Computed values

[r²SCAN] YW4Cu3O12 in Im-3, #204, on the lattice of YCr4Cu3O12: density of states within about 0.4 eV of the Fermi energy = 0.382 states/eV per atom, G_VRH = 55.96 GPa, Young's modulus (Voigt–Reuss–Hill average) = 160.5 GPa, stiffness matrix element C11 = 645.1 GPa, stiffness matrix element C12 = 284.3 GPa, stiffness matrix element C44 = 18.40 GPa
[PBEsol] FeGa2Al6 in P-62m, #189, spins parallel: density of states within about 0.4 eV of the Fermi energy = 0.343 states/eV per atom, near-E_F spin polarization = 0.92 %, highest spin moment of any atom = 0.407 Bohr magnetons
[PBEsol] FeRhO4 in I41md, #109: density of states within about 0.4 eV of the Fermi energy = 0.559 states/eV per atom, highest spin moment of any atom = 1.286 Bohr magnetons
[LDA] Hf3Mo4N7 in C2/m, #12, on the lattice of Hf3V4N7: density of states within about 0.4 eV of the Fermi energy = 0.443 states/eV per atom
[HISS] Cr8N in P42/mnm, #136: density of states within about 0.4 eV of the Fermi energy = 0.483 states/eV per atom
[AM05] FeAu3F7 in Cmmm, #65: density of states within about 0.4 eV of the Fermi energy = 0.483 states/eV per atom, near-E_F spin polarization = -30.15 %, highest spin moment of any atom = 4.098 Bohr magnetons
[r²SCAN] Ca3Fe2O5Br2 in I4/mmm, #139, on the lattice of Ca3Fe2O5Cl2: density of states within about 0.4 eV of the Fermi energy = 0.190 states/eV per atom, near-E_F spin polarization = -46.43 %, highest spin moment of any atom = 3.907 Bohr magnetons
[SOGGA] Fe5Co6Ga in Cmmm, #65: density of states within about 0.4 eV of the Fermi energy = 0.769 states/eV per atom, near-E_F spin polarization = -58.15 %, highest spin moment of any atom = 2.742 Bohr magnetons
[PBEsol] Sr3Pd7Cu2 in R-3m, #166, at 2.5 GPa: density of states within about 0.4 eV of the Fermi energy = 0.441 states/eV per atom
[vdW-DF-cx] Na2LiFeH6 in P-3m1, #164, spins parallel: density of states within about 0.4 eV of the Fermi energy = 0.381 states/eV per atom, near-E_F spin polarization = -98.95 %, highest spin moment of any atom = 1.081 Bohr magnetons
[r²SCAN] La4Cd4SiGe3 in C2, #5: density of states within about 0.4 eV of the Fermi energy = 0.491 states/eV per atom, G_VRH = 40.34 GPa, Young's modulus (Voigt–Reuss–Hill average) = 100.9 GPa, Hill-averaged Poisson ratio = 0.251, aggregate compressional wave velocity V_P = 4.245 km s⁻¹, polycrystalline transverse sound velocity = 2.449 km s⁻¹
[MS1] Mo3VSe3Te5 in P3m1, #156: density of states within about 0.4 eV of the Fermi energy = 0.121 states/eV per atom, near-E_F spin polarization = 25.22 %, highest spin moment of any atom = 1.141 Bohr magnetons
[HSE06] V11Co in Immm, #71, +2.4% uniaxial strain along [001], other dimensions held: density of states within about 0.4 eV of the Fermi energy = 0.925 states/eV per atom, strain energy per atom = 6.543 meV atom⁻¹, uniaxial tensile stress (negative in compression) = 6.731 GPa
[PBEsol] Mn4Fe5Si3 in Imm2, #44: density of states within about 0.4 eV of the Fermi energy = 0.957 states/eV per atom, near-E_F spin polarization = 23.89 %, highest spin moment of any atom = 2.206 Bohr magnetons
[TPSS] AgCu2GaS4 in Pmn21, #31, -1% uniaxial strain along [001]: density of states within about 0.4 eV of the Fermi energy = 0.675 states/eV per atom
[r²SCAN] Pd4AgAu2 in C2/c, #15: density of states within about 0.4 eV of the Fermi energy = 0.987 states/eV per atom
[r²SCAN] Fe2Ir3 in C2/m, #12, spins 120° spiral: density of states within about 0.4 eV of the Fermi energy = 0.884 states/eV per atom, highest spin moment of any atom = 3.059 Bohr magnetons
[MS2] AuAgPd6In4 in P3m1: density of states within about 0.4 eV of the Fermi energy = 0.349 states/eV per atom
[r2SCAN+D3(BJ)] Mo2WVSe5Te3 in Pm, #6, at 6 GPa (remark: doubtful: the average over energy may be far from the value at the Fermi level itself, and can even change the other way): density of states within about 0.4 eV of the Fermi energy = 0.317 states/eV per atom
[EV93] Pt5Ni7 in P2, #3: density of states within about 0.4 eV of the Fermi energy = 1.311 states/eV per atom, near-E_F spin polarization = -57.98 %, highest spin moment of any atom = 0.834 Bohr magnetons
[AM05] FePtPdNi in Pmm2, #25, -3.6% biaxial strain in the (100) plane: density of states within about 0.4 eV of the Fermi energy = 0.963 states/eV per atom, near-E_F spin polarization = -52.87 %, highest spin moment of any atom = 3.065 Bohr magnetons
[r²SCAN] Sc2Hf5ZrN8 in I4/mmm, #139, -2% biaxial strain in the (110) plane: density of states within about 0.4 eV of the Fermi energy = 0.269 states/eV per atom, strain energy per atom = 20.46 meV atom⁻¹, half-trace of the in-plane stress tensor (compression negative) = -14.70 GPa
[PBEsol] LiScPdGe in P4222, #93: density of states within about 0.4 eV of the Fermi energy = 0.516 states/eV per atom, energy per atom referenced to the F-43m atomic arrangement = 303.5 meV atom⁻¹
[MS2] In4Sn4Bi3Sb in P-43m, at 2 GPa (remark: doubtful): density of states within about 0.4 eV of the Fermi energy = 0.335 states/eV per atom